DFT results

AlB2-type CrB₂, (11-20) plane strained biaxially by +0.75% | DFT-r2SCAN | lowest ω_opt(Γ) (< 0 if imaginary) 410.0 cm⁻¹
YLuSi2O7 [C2] | DFT-r2SCAN | lowest ω_opt(Γ) (< 0 if imaginary) 100.7 cm⁻¹ | average electronic part of the relative permittivity 3.083 | directionally averaged long-wavelength refractive index 1.756
MgPb5SSe5 [P2/m], +4.5% biaxial strain in the (001) plane | DFT-HSE06 | lowest ω_opt(Γ) (< 0 if imaginary) -51.68 cm⁻¹
MoTi₂GeSi₅ [C2, #5] | DFT-PBEsol | lowest ω_opt(Γ) (< 0 if imaginary) 130.1 cm⁻¹ | λep 0.231 | electronic mean free path at T = 300 K 14.33 nm
PdK₂S₂ [Cmc2₁, #36] | SevenNet-0 (machine-learned potential) | lowest ω_opt(Γ) (< 0 if imaginary) 28.47 cm⁻¹
InScY₂N₄ [P4/mmm, #123] | DFT-PBEsol | lowest ω_opt(Γ) (< 0 if imaginary) -167.8 cm⁻¹
delafossite AgAlO2 [R-3m], +4.5% shear strain between [0001] and [11-20] | DFT-r2SCAN | lowest ω_opt(Γ) (< 0 if imaginary) 94.53 cm⁻¹ | average electronic part of the relative permittivity 5.298 | directionally averaged long-wavelength refractive index 2.302
CaNb2Pt2 [I4/mmm] | DFT-PBEsol | lowest ω_opt(Γ) (< 0 if imaginary) 78.29 cm⁻¹